Crystal & System & Theory & Remark & Result \\
\hline
NH2NH on MeCp-covered Ru(0001) (MeCp coverage 1.9 nm⁻²) & 1.59 nm² cell & optB88-vdW//rev-vdW-DF2 & the same calculation in rev-vdW-DF2 missed its lab check on clean surfaces & energy of formation from NH3(g) and H2(g) 0.47 eV \\
HfNF3* on Hf/N-terminated HfN(100) & - & r²SCAN+rVV10//rev-vdW-DF2 & the same calculation in rev-vdW-DF2 missed its lab check & formation energy relative to Hf(s), HF(g), NH3(g) and H2(g) -9.25 eV \\
SiI2CH3 adsorbed on Mo/Si-terminated tetragonal MoSi2(110) & - & optB88-vdW//rev-vdW-DF2 & the same calculation in rev-vdW-DF2 missed its lab check & ΔE_form (ref. CH4(g), SiH4(g), HI(g), H2(g)) -3.78 eV \\
V_N defect in the interface region of Si3N4 on Si(111) & 1.2 Å into the amorphous Si3N4 from interface 1, at a site bonded to 3 Si, Fermi level at the VBM of Si, against N2 molecules & HSE06 hybrid DFT & one site in one model; not checked against measurements & defect formation energy in charge state 0 4.17 eV; defect formation energy in charge state -1 4.22 eV \\
O interstitial near the amorphous Al2O3/amorphous InGaZn4O7 interface & 0.7 Å into the amorphous Al2O3 from interface 1, bonded to 1 Al + 3 Zn at charge +1, bonded to 1 Al + 1 Ga + 1 Zn at charge -2, Fermi level at the VBM of amorphous InGaZn4O7, against O2 molecules & r2SCAN meta-GGA & one site in one model; the defect moves or rebonds away from this site; not converged with the cell's size; not checked against measurements & defect formation energy in charge state 0 1.20 eV \\
CHCHNCH on Al-terminated NiAl(100) & - & r²SCAN+rVV10//rev-vdW-DF2 & the same calculation in rev-vdW-DF2 missed its lab check & formation energy relative to CH4(g), NH3(g) and H2(g) 3.21 eV \\
Ta(CH3)(NH)Cl on N-terminated ε-TaN(10-11) & - & r²SCAN+rVV10//rev-vdW-DF2 & the same calculation in rev-vdW-DF2 missed its lab check; some starts fell apart, so it may be short-lived & E_f [Ta(s)/CH4(g)/HCl(g)/NH3(g)/H2(g) references] -4.17 eV \\
SiH3 adsorbed on Si-terminated CoSi2(111) precovered with 5.4 CH3 per nm² & 1.12 nm² cell & r²SCAN+rVV10//rev-vdW-DF2 & the same calculation in rev-vdW-DF2 missed its lab check on clean surfaces; the surface itself rearranges & energy of formation from SiH4(g) and H2(g) -0.77 eV; ΔΔE_ads vs. clean surface (positive = weaker binding) 0.25 eV \\
O_i in a-Ga-Zn-O (Ga:Zn = 1:2) & at a site where it rests at charge 0 as a peroxide ion, with O bonded to Zn at 1.97 Å, Zn at 2.04 Å, Zn at 2.20 Å, and O bonded to Zn at 2.01 Å, Ga at 2.20 Å, Zn at 2.50 Å, Fermi level at the conduction band minimum, against ½O2 & HISS & a learned potential made the glass; not checked against measurements, and a related check on crystals missed; one site in one model & formation energy in charge state -2 -2.67 eV \\
interstitial O in the Al2O3/Ge(001) interface region & 6.7 Å into the Ge from interface 2, the lower (001) face of Ge against Al2O3, bonded to 2 Ge at charge 0, Fermi level at the VBM of Ge, against O2 molecules & HSE06 hybrid DFT & one site in one model; not converged with the cell's size; not checked against measurements & defect formation energy in charge state 0 -1.43 eV \\
H_i in a-In-Sc-O (In:Sc = 5:1) & mean over sites, Fermi level at the conduction band minimum, against ½H2 & HSE06 (relaxed in HSE06) & a learned potential made the glass; not checked against measurements; some of its traps are shallow in r2SCAN, and may ionise in a larger cell & formation energy in charge state -1 0.67 eV \\
substitutional nitrogen (N_O) near the interface in an amorphous HfO2-on-InGaZn4O7 stack, both layers amorphous & 4.0 Å into the amorphous InGaZn4O7 from interface 2, at a site bonded to 1 Ga + 2 Zn, Fermi level at the VBM of amorphous InGaZn4O7, against N2 molecules and O2 molecules & HISS & one site in one model; not checked against measurements & defect formation energy in charge state +3 -1.64 eV; defect formation energy in charge state +1 2.42 eV; defect formation energy in charge state 0 4.62 eV \\
CH3CNCH3 adsorbed on Al-terminated Ni2Al3(10-11) & - & RPBE//rev-vdW-DF2 & the same calculation in rev-vdW-DF2 missed its lab check & formation energy relative to CH4(g), NH3(g) and H2(g) 3.01 eV \\
interstitial H near the interface of amorphous Al2O3 on bixbyite In2O3(001) & 0.6 Å into the amorphous Al2O3 from interface 2, bonded to 1 O at charge +1, bonded to 2 Al at charge -1, Fermi level at the VBM of bixbyite In2O3, against H2 molecules & HSE06 hybrid DFT & one site in one model; its depth differs with its charge; not checked against measurements & defect formation energy in charge state -1 4.63 eV \\
oxygen vacancy close to the interface between SiO2 and the polar faces of 4H-SiC (model 3) & 0.8 Å into the amorphous SiO2 from interface 1, the Si face, (0001), of 4H-SiC against SiO2, at a site bonded to 2 Si, Fermi level at the VBM of 4H-SiC, against O2 molecules & HISS & one site in one model; the carrier is trapped on other atoms nearby; not checked against measurements & defect formation energy in charge state -1 8.75 eV \\
atomic H adsorbed on Si-terminated MnP-type RhSi(011) (axes b < a < c) precovered with 12.6 Si per nm² & 1.58 nm² cell & optB88-vdW//rev-vdW-DF2 & the same calculation in rev-vdW-DF2 missed its lab check on clean surfaces; the search may have missed a lower arrangement of the layer & formation energy E_f with respect to gaseous H2 -0.35 eV; ΔΔE_ads vs. clean surface (positive = weaker binding) -0.04 eV \\
interstitial Zn near the interface of amorphous HfO2 on amorphous In3GaZn2O8 & 3.9 Å into the amorphous HfO2 from interface 2, bonded to 5 O at charge +2, Fermi level at the VBM of amorphous In3GaZn2O8, against hcp Zn & r2SCAN meta-GGA & one site in one model; not checked against measurements & defect formation energy in charge state +2 -3.74 eV \\
CF adsorbed on Pt(111) & - & rev-vdW-DF2 & this method missed its lab check & formation energy relative to CH4(g), HF(g) and H2(g) 1.14 eV \\
AlH(CH3)/IrAl(110) adsorption system (Al/Ir-terminated, precovered with 15.6 Ir atoms nm⁻²) & 1.02 nm² cell & r²SCAN+rVV10//rev-vdW-DF2 & the same calculation in rev-vdW-DF2 missed its lab check on clean surfaces; a bond is so stretched that an adsorbate may be little more than its pieces; an adsorbed state may be short-lived & ΔE_f vs. Al(s) and CH4(g) -2.53 eV; ΔΔE_ads vs. clean surface (positive = weaker binding) -0.42 eV \\
O_i in a-In-Ga-O (In:Ga = 1:5) & at a site where it rests at charge 0 as a peroxide ion, with O bonded to Ga at 1.97 Å, Ga at 2.01 Å, and O bonded to Ga at 1.95 Å, In at 2.23 Å, Fermi level at the conduction band minimum, against ½O2 & HISS & a learned potential made the glass; not checked against measurements, and a related check on crystals missed; a single hole may be bound too weakly; one site in one model & formation energy in charge state -1 -0.18 eV \\
Si-terminated PtSi(011) (axes b < a < c) with 17.7 Pt per nm² preadsorbed plus adsorbed atomic H & 1.58 nm² cell & RPBE//rev-vdW-DF2 & the same calculation in rev-vdW-DF2 missed its lab check on clean surfaces & formation energy E_f with respect to gaseous H2 -0.32 eV; ΔΔE_ads vs. clean surface (positive = weaker binding) 0.28 eV \\
interstitial F in amorphous InGaZnO4 & at a site where it rests at charge -1 as a fluoride ion, with F bonded to Ga at 1.94 Å, Zn at 2.00 Å, Fermi level at the conduction band minimum, against ½F2 & HSE06 hybrid DFT & a learned potential made the glass; not checked against measurements; one site in one model; includes a lasting rearrangement of the glass & formation energy in charge state -1 -3.18 eV \\
SiFI2* on Si/Ti-terminated Ti5Si3(0001) & - & r²SCAN+rVV10//rev-vdW-DF2 & the same calculation in rev-vdW-DF2 missed its lab check; run without spin, with rev-vdW-DF2's change with spin added; the program warned about an electronic state & ΔE_form (ref. HF(g), SiH4(g), HI(g), H2(g)) -5.60 eV \\
an O vacancy near the interface of HfO2 on Ga-terminated GaAs(001) & 4.4 Å into the amorphous HfO2 from interface 2, the lower cation-terminated (001) face of GaAs against HfO2, at a site bonded to 3 Hf, Fermi level at the VBM of GaAs, against O2 molecules & HISS & one site in one model; a lower structure may be missing; not checked against measurements & defect formation energy in charge state +2 3.09 eV \\
interstitial H near the SiO2/Si0.5Ge0.5(001) interface, with Si0.5Ge0.5 strained to match Si & 8.6 Å into the Si0.5Ge0.5 from interface 1, bonded to 1 Ge + 1 Si at charge +1, bonded to 1 Si at charge -1, Fermi level at the VBM of Si0.5Ge0.5, against H2 molecules & r2SCAN meta-GGA & one site in one model; not checked against measurements & defect formation energy in charge state -1 1.58 eV \\
As-vacancy defect close to the Al2O3-on-GaAs(001) interface (GaAs termination: Ga) & 1.7 Å into the GaAs from interface 1, the upper cation-terminated (001) face of GaAs against Al2O3, at a site bonded to 4 Ga, Fermi level at the VBM of GaAs, against grey As & r2SCAN meta-GGA & one site in one model; includes a wider rearrangement of the stack; not converged with the cell's size; not checked against measurements & defect formation energy in charge state -1 3.75 eV \\
interstitial F in amorphous In-Ga-Zn-O with an In:Ga:Zn atomic ratio of 2:2:1 & at a site where it rests at charge -1 as a fluoride ion, with F bonded to In at 2.18 Å, In at 2.32 Å, Fermi level at the conduction band minimum, against ½F2 & HSE06 hybrid DFT & a learned potential made the glass; not checked against measurements; one site in one model & formation energy in charge state -1 -3.31 eV \\
adsorbed cyclo[CH2CH2CH2CH2CH2CH2CH2CH] on η2-phase CuAl(001) with Al/Cu termination (lattice axes ordered b < c < a) & - & r²SCAN+rVV10//rev-vdW-DF2 & the same calculation in rev-vdW-DF2 missed its lab check & energy of formation from CH4(g) and H2(g) 5.88 eV \\
V_O in a-In-Si-O (In:Si = 14:1) & mean over sites, Fermi level at the conduction band minimum, against ½O2 & DD-PBE0 & a learned potential made the glass; not checked against measurements; some of its traps are shallow in r2SCAN, and may ionise in a larger cell & formation energy in charge state 0 3.41 eV \\
V_O defect in the interface region of SiO2 on Si(111) & 1.9 Å into the amorphous SiO2 from interface 1, at a site bonded to 2 Si, Fermi level at the VBM of Si, against O2 molecules & HISS & one site in one model; not checked against measurements & defect formation energy in charge state 0 5.39 eV \\
Mo on Al's site near the interface of amorphous Al2O3 on monolayer MoS2 & 2.9 Å into the amorphous Al2O3 from interface 1, at a site bonded to 4 O, Fermi level at the VBM of monolayer MoS2, against bcc Mo and fcc Al & HSE06+D3(BJ) & one site in one model; not converged with the cell's size; a hybrid's energy for a metal is a doubtful reference; not checked against measurements & defect formation energy in charge state +1 2.66 eV \\
near-interface oxygen vacancy in a-La2O3/a-SiO2 & 4.4 Å into the amorphous SiO2 from interface 1, at a site bonded to 2 Si, Fermi level at the VBM of amorphous La2O3, against O2 molecules & HSE06 hybrid DFT & one site in one model; includes a wider rearrangement of the stack; not converged with the cell's size; an unsure charge correction; not checked against measurements & defect formation energy in charge state +2 0.91 eV; defect formation energy in charge state +1 3.01 eV \\